r2SCAN+rVV10 gives BrCl3 (space group C2/m) an energy of formation of -0.07 eV per atom.
r²SCAN predicts that Sc₄Fe₂AlSi₃ (space group P2₁/m, no. 11) has an energy of formation of -0.61 eV per atom.
r²SCAN gives NaZnAlAs2 (space group I-4m2) an energy of formation of -0.49 eV per atom.
r²SCAN predicts that Ni4O5 (space group Cmcm) has an energy of formation of -1.04 eV per atom.
r²SCAN gives La₂PtAs₂ (space group P6₃/mmc, no. 194) an energy of formation of -1.61 eV per atom.
r2SCAN+U gives K₃Cr₄F₁₂ (space group P1, no. 1) an energy of formation of -2.91 eV per atom.
r²SCAN predicts that La2Co15Ni2 (space group R-3m) has an energy of formation of 0.00 eV per atom.
r2SCAN+U predicts that Sr4Sn3VO12 (space group P21/c) has an energy of formation of -2.64 eV per atom.
vdW-DF3-opt2 gives RhSeCl (space group P3m1) an energy of formation of -0.64 eV per atom.
Experimentally, Cr2O3 (R-3c) has a formation enthalpy of -1140 kJ/mol, or -2.363 eV/atom. r2SCAN+U predicts that chromium sesquioxide (space group Fddd, no. 70) has an energy of formation of -2.29 eV per atom.
r2SCAN+rVV10 gives CsAsCl₄ (space group P-1, no. 2) an energy of formation of -1.36 eV per atom.
optB86b-vdW gives PtTeSe (space group P-3m1, no. 164) an energy of formation of -0.35 eV per atom.
r2SCAN+rVV10 gives Na3AgCu2O6 (space group C2/m) an energy of formation of -1.06 eV per atom.
r2SCAN+rVV10 gives Tb₂Se₂S (space group Immm, no. 71) an energy of formation of -2.24 eV per atom.
optB86b-vdW gives palladium(IV) oxide (space group P6₃mc, no. 186) an energy of formation of -0.49 eV per atom.
r2SCAN+U gives Fe2GeO5 (space group Cc) an energy of formation of -1.74 eV per atom.